Calculated properties

r2SCAN+D3(BJ) gives As at the S position (As_S) (next to 1 Mo and 2 Ta) in TaMoS4 (Pmmn) (1 of 16 replaced) an a-axis lattice constant of 3.259 Å, a lattice constant b of 12.24 Å, a lattice constant c of 5.641 Å, a mean dopant-site bond length (CN = 3) of 2.579 Å and a change in cell volume per atom of 0.474 %.
PBE gives Pb substituting for In in InGa2AlO6 (R3) (1 in 4) an a-axis lattice constant of 5.151 Å, a lattice constant c of 13.81 Å, a mean dopant-site bond length (CN = 6) of 2.342 Å and a change in cell volume per atom of 1.392 %.
r2SCAN gives HfWO5 (Pm) an a-axis lattice constant of 3.882 Å, a lattice constant b of 3.780 Å, a lattice constant c of 6.530 Å and a β (conventional cell) of 97.95 degrees.
PBE gives Bi at the Si position (Bi_Si) (next to 2 Si, 4 Ti and 3 Zr) in ordered Zr0.5Ti0.5Si (Pmn2_1) (1 of 16 replaced) an a-axis lattice constant of 3.775 Å, a lattice constant b of 6.822 Å, a lattice constant c of 5.221 Å, a mean dopant-site bond length (CN = 9) of 2.829 Å and a change in cell volume per atom of 2.796 %.
PBE gives Nb at the Zr position (Nb_Zr) in zirconium oxide (P4_2/nmc) (1 of 8 replaced) an a-axis lattice constant of 3.619 Å, a lattice constant c of 5.252 Å, a mean dopant-site bond length (CN = 4) of 2.008 Å and a change in cell volume per atom of -0.763 %.
r2SCAN predicts that ordered Zr0.25Ti0.75O2 (Pm) has an a-axis lattice constant of 6.040 Å, a lattice constant b of 3.800 Å and a lattice constant c of 9.193 Å.
PBE predicts that Pb substituting for In in Ga2InN3 (P-3m1) (1 in 4) has an a-axis lattice constant of 3.153 Å, a lattice constant c of 7.769 Å, a mean dopant-site bond length (CN = 6) of 2.390 Å and a change in cell volume per atom of 2.819 %.
Experimentally, ScAlO3 (perovskite, Pnma) has a density of 4.28 g/cm³. PBEsol gives scandium orthoaluminate (R3c) an a-axis lattice constant of 5.070 Å, a lattice constant c of 13.14 Å, a density of 4.085 g cm⁻³, an average nearest-neighbor distance of 1.913 Å and a separation of the closest pair of atoms of 1.877 Å.